| Crystal | Symmetry | System | Method | Surface formation energy [J/m^2] |
|---|---|---|---|---|
| Au₂Zn₃ | Fdd2 | (151) facet | r²SCAN+rVV10 | 1.1 |